With GGA-PBEsol, we obtain for ordered PbGe0.5Si0.5O4 (Cmm2) (+1.5% isotropic strain within the (010) plane) a strain energy per atom of 7.312 meV/atom and a mean in-plane stress (negative in compression) of 6.756 GPa.
With PET-OMat-S (machine-learned potential), we obtain for B1 LuN (+1.6% isotropic strain within the (001) plane) a strain energy per atom of 7.792 meV/atom and a mean in-plane stress (negative in compression) of 5.624 GPa.
Calculations on WMoC (P3m1) (-4.5% uniaxial strain along [1-100]) with PET-OMat-S (machine-learned potential) yield a strain energy per atom of 31.56 meV/atom and a σ (uniaxial, tension positive) of -17.24 GPa.
Calculations on Ni4Zn (R-3m) (-0.8% uniaxial strain along [0001]) with MACE-MPA-0 (machine-learned potential) yield a strain energy per atom of 0.653 meV/atom and a σ (uniaxial, tension positive) of -2.296 GPa.
With PET-MAD-S 1.6 (machine-learned potential), we obtain for intermetallic AgAl (P-6m2) (+2.4% biaxial (0001) strain at constant perpendicular cell length) a strain energy per atom of 10.91 meV/atom and a mean in-plane stress (negative in compression) of 4.163 GPa.
With GGA-PBE, we obtain for rhombohedral KNbO3 (+1.6% biaxial (0001) strain at constant perpendicular cell length) a strain energy per atom of 4.778 meV/atom and a mean in-plane stress (negative in compression) of 3.744 GPa.
Calculations on Si2N2O (Cmc21) (-1% uniaxial strain along [100]) with PET-OMat-S (machine-learned potential) yield a strain energy per atom of 1.128 meV/atom and a σ (uniaxial, tension positive) of -2.898 GPa.
With rigid-ion Morse (force field), we obtain for Ge1 O6 Si2 (C222) (+3% biaxial (100) strain at constant perpendicular cell length) a strain energy per atom of 23.44 meV/atom and a mean in-plane stress (negative in compression) of 7.997 GPa.
Calculations on Mo4STe7 (Cm) (+2% biaxial strain in the (001) plane) with rev-vdW-DF2 yield a strain energy per atom of 4.896 meV/atom and a mean in-plane stress (negative in compression) of 1.601 GPa.
Calculations on the lithium manganese arsenide LiMnAs (P4/nmm) (+0.5% isotropic strain within the (001) plane) with PET-OMat-S (machine-learned potential) yield a strain energy per atom of 0.327 meV/atom and a mean in-plane stress (negative in compression) of 0.685 GPa.
Calculations on the barium copper thallium oxide Ba2CuTlO5 (P4/mmm) (+2% isotropic strain within the (001) plane) with GGA-PBE yield a strain energy per atom of 5.348 meV/atom and a mean in-plane stress (negative in compression) of 2.575 GPa.
Calculations on ordered W0.5Mo0.5O3 (P4/nmm) (-0.5% isotropic strain within the (001) plane) with SevenNet-l3i5 (machine-learned potential) yield a strain energy per atom of 0.855 meV/atom and a mean in-plane stress (negative in compression) of -1.868 GPa.
With GGA-PBEsol, we obtain for the magnesium zinc oxide MgZn2O3 (Imm2) (sheared by +3.6% between the [001] and [100] axes) a strain energy per atom of 3.099 meV/atom and a σ_shear of 2.352 GPa.
With GGA-PBE, we obtain for the scandium bismuth gallium oxide ScBi2GaO6 (R3) (-1% uniaxial deformation along [0001]) a strain energy per atom of 0.548 meV/atom and a σ (uniaxial, tension positive) of -1.331 GPa.
Calculations on Bi1 K2 O6 Sb1 (R3) (-1.5% isotropic strain within the (10-10) plane) with GGA-PBEsol yield a strain energy per atom of 2.396 meV/atom and a mean in-plane stress (negative in compression) of -1.573 GPa.
Calculations on KLaTi2O6 (Amm2) (-1% biaxial strain in the (001) plane) with GGA-PBEsol yield a strain energy per atom of 3.122 meV/atom and a mean in-plane stress (negative in compression) of -4.022 GPa.